Calculated properties

DFT-r2SCAN predicts that the (130) facet of orthorhombic Zr3GaO (Cmcm) has a work function of 3.76 eV.

DFT-r2SCAN predicts that the (0001) facet of rhombohedral Ti3Nb3Sn2 (R32) has a work function of 3.88 eV.

DFT (LDA) gives the (311) facet of B1 cerium nitride a work function of 2.61 eV.

DFT-r2SCAN gives the (111) facet of cubic ThHg2Sn (Fm-3m) a work function of 4.17 eV.

DFT-r2SCAN gives the (10-10) facet of hexagonal Ti10Al3Sb3 (P-62m) a work function of 4.33 eV.

DFT-r2SCAN predicts that the (310) facet of cubic CrIn4 (Im-3m) has a work function of 3.88 eV.

DFT-r2SCAN predicts that the (10-14) surface of Sr2ZnGeSi2 (P63/mmc) has a work function of 3.46 eV.

DFT-r2SCAN gives the (21-31) facet of rhombohedral Ag6NiF12 (R-3) a work function of 6.53 eV.

DFT-r2SCAN predicts that the (115) facet of monoclinic Pt6Si5 (P21/m) has a work function of 5.02 eV.

DFT-r2SCAN predicts that the (111) facet of orthorhombic RbZnSn3 (Cmcm) has a work function of 2.84 eV.

DFT-r2SCAN predicts that the (210) facet of tetragonal iron monoaluminide (P4/mmm) has a work function of 4.30 eV.

DFT-r2SCAN predicts that the (211) surface of Hf2TcCo (Fm-3m) has a work function of 3.65 eV.

DFT-r2SCAN gives the (221) surface of WTc2Si (Fm-3m) a work function of 4.42 eV.

DFT-r2SCAN predicts that the (0001) facet of hexagonal GdZnSn (P63/mmc) has a work function of 2.36 eV.

DFT-r2SCAN gives the (10-12) facet of hexagonal V4GaC3 (P63/mmc) a work function of 3.79 eV.

DFT-PBEsol predicts that the (110) facet of tetragonal Li4RuH5 (I4/m) has a work function of 1.43 eV.